1. gaseous Fe(CO)3(NMe3)⁺, quartet, cation of: tricarbonyl(trimethylamine)iron: B2GP-PLYP-D3(BJ)//ωB97X-D3(BJ) (remark: a ground state's spin is unsure) electronic energy difference E(doublet) − E(quartet) -0.05 eV
2. an adlayer of CH3O on Ru(10-11), 0.93 nm² cell: rev-vdW-DF2 (remark: lies above a mixture of thinner and denser layers in rev-vdW-DF2) mean formation energy per adsorbate at 11.9 per nm², referenced to CH4(g), H2O(g) and H2(g) 1.19 eV
3. CH_ads on nickel (111): r2SCAN+rVV10//rev-vdW-DF2 (remark: the same calculation in rev-vdW-DF2 missed its lab check) formation energy ΔEf with respect to gaseous CH4 and H2 1.22 eV
4. CoSi thermal ALD (Co(acac)2 → SiH2Cl2) on Co/Si-terminated CoSi(100), doses: 10 Pa for 2 s then 100 Pa for 10 s, with 5 s purges, acac: acetylacetonate: a mean-field microkinetic model on r2SCAN+rVV10//rev-vdW-DF2 (worse than guessing on published processes) (remark: this model missed its lab check; growth from the precursor alone may be false; the model has no sink for the precursor's carbon, so any that stays limits growth; some by-products' volatility is assumed; the precursor may be bound too weakly, as this method favours another spin; the slab's lower magnetic state isn't used; no growth of CoSi, with solid C favoured; that may be false, as this functional puts deposition too far uphill) net GPC (Co, 400 °C) 0.048 atoms/nm², net GPC (Si, 400 °C) 0.097 atoms/nm²